{"compound": "HfTa2C3", "space_group": "Immm", "method": "HSE06", "volume [Å³/atom]": 11}
{"compound": "Sc3AgZn3Si2", "space_group": "P-62m", "method": "HSE06", "density of states within about 0.2 eV of the Fermi level [states/eV per atom]": 0.184}